| formula | case | theory | remark | result |
|---|---|---|---|---|
| rupture of the Si–N linkage upon HF2⁻ attack on SiF3–N(SiH3)2 (a molecular model of silicon nitride) in aqueous media | A-type (associative) path, +1 explicit H2O, 1 M etchant | r²SCAN-D4/SMD//B3LYP-D4 | this method missed its lab check; with so few waters the barrier may be far off; ωB97M-V's Si-N barriers are far below those from measured etch rates | maximum Gibbs energy rise from the reactants or any minimum to a later transition state at 25 °C 43.9 kJ/mol; per-bond log10 TST rate (rate in s⁻¹) for 1 M etchant at T = 25 °C 5.1 |
| Si–N bond cleavage in the silicon nitride cluster model Si(NH2)F2-N(SiH3)2 by two HF molecules in aqueous solution | 3 additional explicit water molecules, 1 M preassociated etchant, associative pathway | ωB97M-V/C-PCM//B3LYP-D4 | this method missed its lab check; rough, as its top isn't a saddle; ωB97M-V's Si-N barriers are far below those from measured etch rates | maximum Gibbs energy rise from the reactants or any minimum to a later transition state at 25 °C 42.7 kJ/mol; per-bond log10 TST rate (rate in s⁻¹) for 1 M preassociated etchant at T = 25 °C 5.3 |
| aqueous SiF3-NHCH3 + OH⁻ reaction (Si–N cleavage, SiCN cluster model) | explicit solvation by 3 further H2O, 1 mol/L etchant, second pathway other than the lowest identified, proceeding associatively | LC-ωPBE-D3(BJ)/SMD//B3LYP-D4 | this method missed its lab check; ωB97M-V's Si-N barriers are far below those from measured etch rates | maximum Gibbs energy rise from the reactants or any minimum to a later transition state at 25 °C 46.9 kJ/mol |
| aqueous Si–Si hydrolysis of the silicon model cluster SiH(SiH3)2–SiH3 | +4 explicit H2O, pure H2O, associative, not the lowest path found | PBE0-D3(BJ)/SMD//B3LYP-D4 | this method missed its lab check | maximum Gibbs energy rise from the reactants or any minimum to a later transition state at 25 °C 144.6 kJ/mol |
| Si–C bond breaking by HF2⁻ ions in aqueous solution for SiF3–CF3, a cluster model of an unexposed or plasma-treated low-k dielectric film | 3 added explicit waters, c(etchant) = 1 mol/L, along the associative path | LC-ωPBE-D3(BJ)/SMD//B3LYP-D4 | this method missed its lab check | maximum Gibbs energy rise from the reactants or any minimum to a later transition state at 25 °C 116.0 kJ/mol; per-bond log10 TST rate (rate in s⁻¹) for 1 M etchant at T = 25 °C -7.5 |
| Mo-O bond breaking by F⁻(aq) in MoO3 modeled as a MoO2(OH)-OMoO2OH cluster | 6 added explicit waters, c(etchant) = 1 mol/L, via initial addition of the new group to the metal | r²SCAN-D4/SMD//B3LYP-D4 | this method missed its lab check; rough, as its top isn't a saddle; the metal has fewer neighbors than in many solids, so may react far more easily than its film; the metal may hold too few waters; ωB97M-V's barriers on metals are below measured ones; forms with a further bridge, which can be much lower, were left out | maximum Gibbs energy rise from the reactants or any minimum to a later transition state at 25 °C 30.7 kJ/mol; per-bond log10 TST rate (rate in s⁻¹) for 1 M etchant at T = 25 °C 7.4 |
| wet chemical oxidation of the Si-Si bond in silicon (cluster model SiH(SiH3)F-SiH3) by aqueous ClO⁻ | 3 additional explicit water molecules, 1 M etchant, stepwise oxidation | PBE0-D3(BJ)/SMD//B3LYP-D4 | this method missed its lab check; only the oxidant's O transfer was searched, and its Cl transfer may be much faster | maximum Gibbs energy rise from the reactants or any minimum to a later transition state at 25 °C 37.4 kJ/mol; per-bond log10 TST rate (rate in s⁻¹) for 1 M etchant at T = 25 °C 6.2 |
| reaction of HBr with Ti(OH)3–OTi(OH)3 (model compound for TiO2) that cleaves the Ti–O linkage in aqueous solution | 1 M pre-complexed etchant, +3 explicit H2O, new metal-ligand bond forms first | LC-ωPBE-D3(BJ)/SMD//B3LYP-D4 | this method missed its lab check; rough, as its top isn't a saddle; the metal has fewer neighbors than in many solids, so may react far more easily than its film; the metal may hold too few waters; ωB97M-V's barriers on metals are below measured ones; forms with a further bridge, which can be much lower, were left out | maximum Gibbs energy rise from the reactants or any minimum to a later transition state at 25 °C 44.2 kJ/mol; per-bond log10 TST rate (rate in s⁻¹) for 1 M preassociated etchant at T = 25 °C 5.1 |
| reaction of HF with Si(GeH3)(OH)2–GeH3 (model compound for SiGe) that cleaves the Si–Ge linkage in aqueous solution | no additional explicit waters, 1 M etchant, direct pathway without adduct formation | DLPNO-CCSD(T)/CBS//B3LYP-D4 plus ωB97M-V/SMD solvation | this method missed its lab check; ωB97M-V's barriers for Ge and SiGe are far above those from measured etch rates | maximum Gibbs energy rise from the reactants or any minimum to a later transition state at 25 °C 172.9 kJ/mol; per-bond log10 TST rate (rate in s⁻¹) for 1 M etchant at T = 25 °C -17.5 |
| Si-H cleavage by HF(aq) in SiH2(OH)-H | 3 added explicit waters, c(etchant) = 1 mol/L, along the associative path | LC-ωPBE-D3(BJ)/SMD//B3LYP-D4 | this method missed its lab check | maximum Gibbs energy rise from the reactants or any minimum to a later transition state at 25 °C 65.3 kJ/mol; per-bond log10 TST rate (rate in s⁻¹) for 1 M etchant at T = 25 °C 1.4 |
| Si-O bond-breaking step in wet etching of Ti silicate by aqueous HF (cluster model SiF3-OTi(OH)3) | 3 added explicit waters, c(etchant) = 1 mol/L, along the associative path | ωB97M-V/SMD//B3LYP-D4 | this method missed its lab check; the metal has fewer neighbors than in many solids, so may react far more easily than its film; the metal may hold too few waters; forms with a further bridge, which can be much lower, were left out | maximum Gibbs energy rise from the reactants or any minimum to a later transition state at 25 °C 46.6 kJ/mol; per-bond log10 TST rate (rate in s⁻¹) for 1 M etchant at T = 25 °C 4.6 |
| breaking of the Si-C bond in a cluster model of SiC or SiCO, Si(OH)3-CH2SiH3, by H2O in the aqueous phase | microsolvated by 6 additional waters, in pure water, associative channel | PBE0-D3(BJ)/SMD//B3LYP-D4 | this method missed its lab check | maximum Gibbs energy rise from the reactants or any minimum to a later transition state at 25 °C 166.2 kJ/mol; log10 of the reaction rate per bond in 1/s from the Eyring equation for pure water at 25 °C -16.3 |
| aqueous-phase rupture of the Si–Ge linkage in SiH(GeH3)(OH)-GeH3, a cluster mimicking SiGe, by HF2⁻ in the presence of NH4⁺ | 3 additional explicit water molecules, 1 M preassociated etchant, associative pathway | LC-ωPBE-D3(BJ)/SMD//B3LYP-D4 | this method missed its lab check; ωB97M-V's barriers for Ge and SiGe are far above those from measured etch rates | maximum Gibbs energy rise from the reactants or any minimum to a later transition state at 25 °C 74.0 kJ/mol; per-bond log10 TST rate (rate in s⁻¹) for 1 M preassociated etchant at T = 25 °C -0.2 |
| the aqueous cleavage of the Si-O bond of Si(SiH3)3-OH (a cluster model of silicon) by water | 3 further explicit waters, in pure water, an alternative to the lowest path found, associative path | ωB97M-V/SMD//B3LYP-D4 | this method missed its lab check | maximum Gibbs energy rise from the reactants or any minimum to a later transition state at 25 °C 103.1 kJ/mol |
| aqueous cleavage of the Si-N bond of Si(NH2)3-N(SiH3)2 (a cluster model of silicon nitride) by H2O2 with its O-O bond intact | extra explicit waters: 3, etchant: 1 M, mechanism: associative, path: alternative to the lowest found | r²SCAN-D4/SMD//B3LYP-D4 | this method missed its lab check; ωB97M-V's Si-N barriers are far below those from measured etch rates | maximum Gibbs energy rise from the reactants or any minimum to a later transition state at 25 °C 82.5 kJ/mol |
| the aqueous oxidation of the Si-Si bond of Si(NH2)3-SiH3 (a cluster model of silicon-rich nitride) by HO2⁻ | 3 further explicit waters, etchant at 1 mol/L, multistep oxidation | PBE0-D3(BJ)/SMD//B3LYP-D4 | this method missed its lab check | maximum Gibbs energy rise from the reactants or any minimum to a later transition state at 25 °C 41.3 kJ/mol; per-bond log10 TST rate (rate in s⁻¹) for 1 M etchant at T = 25 °C 5.6 |